Computed values

Fe₃Te₄ (R3̄), point defect P_Te (3-fold site), 1 in 16
functional: r²SCAN
average DOS within approximately ±0.4 eV of the Fermi level: 0.569 states/eV per atom
near-EF spin polarization: 3.99 %
net μ_spin per cell: 28.16 μB
max. atomic spin moment ms: 2.743 μB

Cu₂AlS₃ (Cm)
functional: r²SCAN+SOC
average DOS within approximately ±0.4 eV of the Fermi level: 0.532 states/eV per atom

cubic antiperovskite PdCu₃N, point defect B_N, 1 in 7
functional: HSE12s
average DOS within approximately ±0.4 eV of the Fermi level: 0.131 states/eV per atom

Mn4CuAl5 (P4/mmm)
functional: r²SCAN+rVV10
average DOS within approximately ±0.4 eV of the Fermi level: 0.444 states/eV per atom
near-EF spin polarization: -27.48 %
max. atomic spin moment ms: 2.940 μB

CaW₂B₆ (Immm), neutral point defect Vac_B (3-fold site), 27-atom cell
functional: r²SCAN+rVV10
average DOS within approximately ±0.4 eV of the Fermi level: 0.297 states/eV per atom

Ti12ZnGa3 (P4/mmm), neutral Zn-on-Ti antisite (site 2 of 5), 32-atom cell
functional: r²SCAN
average DOS within approximately ±0.4 eV of the Fermi level: 1.015 states/eV per atom

LaNi₄Si (Cmmm)
functional: LDA
average DOS within approximately ±0.4 eV of the Fermi level: 0.614 states/eV per atom

CeY₃S₆ (P2₁/m)
functional: PBEsol
average DOS within approximately ±0.4 eV of the Fermi level: 0.785 states/eV per atom
max. atomic spin moment ms: 0.818 μB